Computed values

ilmenite-type calcium tin oxide, platinum substitutional on calcium, 1 out of 6 by PBEsol => net magnetic moment of the simulation cell (spin only) 2 μ_B, highest spin moment of any atom 1.208 μ_B
CaPtCuGa2 (P4/nmm) by PET-OMat-S (machine-learned potential) (remark: without LO-TO splitting) => highest optical phonon frequency at Γ 212 cm^-1
Y2Al (Pnma), (001) surface, 14.1 Å slab by mBEEF => calculated band gap Eg 0.00 eV
Y5Si3 (I4/mcm) by rMS-RPBEl => D(E) averaged from about 0.4 eV below to about 0.4 eV above EF 1.044 states/eV per atom
Ti2Co3Si (P63/mmc) by SOGGA => D(E) averaged from about 0.4 eV below to about 0.4 eV above EF 1.084 states/eV per atom
NaCaClBr2 (Cmcm), Se substituting for Br, 1 in 12 by WC => net magnetic moment of the simulation cell (spin only) 1 μ_B, highest spin moment of any atom 0.747 μ_B
KScRu2O6 (Imm2) by PBEsol+DMFT => maximum long-time d-shell magnetic moment in the paramagnetic phase 1.204 μ_B, largest unscreened (instantaneous) d-shell local moment 1.877 μ_B
Ta3NbC2N2 (P-6m2), neutral tantalum-on-niobium antisite defect, supercell size: 32 atoms, reference: pure elements by r2SCAN => E_form -0.08 eV